Calculated properties

1. CsNaHgTe2 (I-4m2), (100) surface, 11.9 Å film: SCAN ionization potential 4.31 eV
2. rhombohedral GeTe (R-3m, No. 166), ultrathin sheet, thickness 1 layer: MS1 electron affinity 3.85 eV [measured: GeTe (R3m): electron affinity 4.2 eV (2e+20 carriers per cm³, from Al-Al2O3-GeTe junction, tunnelling)]
3. rhombohedral ZnNbF6 (R-3, No. 148): PET-MAD-S 1.6 (machine-learned potential) energy of formation -2.97 eV per atom
4. tetragonal AuCuAg2 (P4/mmm, No. 123): PBEsol density of states within about 0.4 eV of the Fermi level 0.276 states/eV per atom
5. monoclinic Lu2W3O12 (C2/c, No. 15): PBEsol onset of strong absorption (10 per μm) 3.917 eV, reflectance at 589 nm 16.85 %, refractive index at 589 nm 2.392, extinction coefficient at 589 nm 0.000, refractive index at 193 nm 2.220, extinction coefficient at 193 nm 1.038
6. Ga2Al3N5 (I-4m2), Pb substituting for Al (site 1 of 2), 1 in 15: r2SCAN substitution energy 6.63 eV
7. cubic AgTeF6 (Fm-3m, No. 225), (110) slab, film 9.1 angstroms in thickness: PET-MAD-S 1.6 (machine-learned potential) surface energy 0.20 J/m²
8. rhombohedral La2ZnPtO6 (R-3, No. 148), neutral La vacancy (V_La), 30-atom supercell, referenced to the pure elements: r2SCAN defect formation energy 11.68 eV
9. cubic Hf6InSb (Pm-3, No. 200), Pb-on-Sb substitution (Pb_Sb), 1 out of 4: HSE06 density of states within about 0.4 eV of the Fermi level 0.821 states/eV per atom
10. tetragonal Cs2MoOF5 (I4mm, No. 107), (100) slab, film 12.9 angstroms in thickness: r2SCAN electron affinity 3.40 eV
11. trigonal BaIrPdO6 (P312, No. 149): AM05 (remark: doubtful: the moment doesn't fit the electron count, so bands are partly filled on this k-mesh) largest spin moment on one atom 1.236 μB
12. monoclinic Y2Zn5Si (P21/m, No. 11), neutral Zn vacancy (V_Zn) (5-fold site), 32-atom supercell: N12 density of states within about 0.4 eV of the Fermi level 0.419 states/eV per atom
13. tetragonal Sc3BiTe2 (I4/mmm, No. 139): TM density of states within about 0.2 eV of the Fermi level 0.624 states/eV per atom
14. tetragonal VRh (P4/mmm, No. 123): BEEF-vdW density of states within about 0.4 eV of the Fermi level 1.125 states/eV per atom
15. tetragonal NbNi2Zn3 (P4/mmm, No. 123), (110) slab, film 8.1 angstroms in thickness: r²SCAN-L (remark: doubtful: it includes the strain energy of another functional's geometry) surface energy 1.65 J/m²
16. rhombohedral As3Se4 (R-3m, No. 166), ultrathin sheet, thickness 1 layer: rVV10 computed band gap 0.00 eV
17. Ti5Au2Al (I4/mmm), (100) surface, 4.0 Å film: HSE06 density of states within about 0.2 eV of the Fermi level 0.938 states/eV per atom
18. trigonal CoAu2AgIn (P3m1, No. 156): r2SCAN density of states within about 0.4 eV of the Fermi level 0.395 states/eV per atom, spin polarisation near the Fermi level -28.02 %, largest spin moment on one atom 1.980 μB
19. monoclinic In2Ga4Te3SSe2 (Cm, No. 8): r²SCAN+D3(BJ) computed band gap 1.51 eV
20. ZrTiVN4 (Cmc21): r2SCAN mean distance from V to its 6 nearest neighbours 2.027 Å
21. monoclinic K2HfZrO6 (Cm, No. 8): r2SCAN (remark: doubtful: two programs disagree under PBEsol) hole mass (harmonic mean over directions) 3.303 m_e
22. Bi2Ge2O7 (C2/m), (110) surface, 5.7 Å film: EV93 electron affinity 2.98 eV
23. hexagonal SrCo2Ga9 (P6/mmm, No. 191), Fe-on-Co substitution (Fe_Co), 1 out of 4: r2SCAN density of states within about 0.4 eV of the Fermi level 0.228 states/eV per atom
24. Cs2GeI4 (I4/mmm), neutral I vacancy (next to 1 Ge), 35-atom cell, from the pure elements: PBEsol (remark: doubtful) defect formation energy 2.12 eV
25. orthorhombic Ta2Ru (Cmcm, No. 63), neutral Ru antisite on the Ta site (Ru_Ta) (next to 6 Ru and 8 Ta), 36-atom supercell, Ru-rich conditions: MACE-MPA-0 (machine-learned potential) defect formation energy 0.55 eV
26. rhombohedral MgYPt4Al2 (R-3m, No. 166), (11-20) slab, film 10.7 angstroms in thickness: HSE06 work function 4.34 eV
27. triclinic In3Bi3Te2Se4 (P1, No. 1): MACE-MPA-0 (machine-learned potential) energy of formation -0.33 eV per atom
28. tetragonal TaWN (P4/nmm, No. 129): r2SCAN density of states within about 0.2 eV of the Fermi level 0.250 states/eV per atom
29. brownmillerite-type Sr2In2O5, P-on-O substitution (P_O) (site 1 of 3), 1 out of 20: HSE06 computed gap between filled and empty levels 1.322 eV, net spin moment of the cell 1 μB, largest spin moment on one atom 0.374 μB
30. trigonal MgMn2O8 (P-3m1, No. 164), ultrathin sheet, thickness 1 layer: r²SCAN+D3(BJ) electron affinity 6.63 eV
31. monoclinic MnPdO4 (P21/c, No. 14), neutral O vacancy (V_O) (next to 2 Mn and 1 Pd), 36-atom supercell: LC-ωPBE (remark: doubtful: a reported test of magnetic order or of stability may not show what is said of it) net spin moment of the cell 0.000 μB, largest spin moment on one atom 3.555 μB
32. trigonal TiPtTe4 (P-3m1, No. 164), neutral Te vacancy (V_Te) (next to 3 Pt), 24-atom supercell: rVV10 density of states within about 0.4 eV of the Fermi level 0.629 states/eV per atom